Compound & Space group & Case & Method & Result \\
\hline
NaAuC2 & P4/mmm & +1% biaxial strain in the (001) plane & PET-MAD-S 1.6 (machine-learned potential) & energy relative to the unstrained cell 0.714 meV/atom; mean in-plane stress, positive in tension 0.636 GPa \\
In6S7 & P21/m & -2.25% biaxial strain in the (010) plane, other dimensions held & r²SCAN & energy relative to the unstrained cell 8.403 meV/atom; mean in-plane stress, positive in tension -2.595 GPa \\
monoclinic Cd₃Be₂STe₄ & Cm & shear strain of +3% between the [010] and [100] directions & PET-OMAD-S (machine-learned potential) & energy relative to the unstrained cell 1.166 meV/atom; shear stress 0.458 GPa \\
monoclinic FeCo₃Pt & P2₁/m & +1.5% isotropic strain within the (001) plane & PET-OMat-S (machine-learned potential) & energy relative to the unstrained cell 3.528 meV/atom; mean in-plane stress, positive in tension 3.030 GPa \\